First-principles data

[DD-r2SCAN + one-dimensional multiphonon theory with HSE06 coupling] α-Al2O3, nitrogen replacing oxygen (N_{O}), net spin 0 μB at charge +1 and 1 μB at charge 0 (remark: the spin is unsure; a lower electronic state was found; one vibration describes it poorly; near or past the s-wave limit, so it only shows fast capture; such values missed their lab check badly, and real capture can be far faster): direct nonradiative multiphonon hole capture cross section at T = 300 K, initial charge state 0 = 2.7e-14 cm²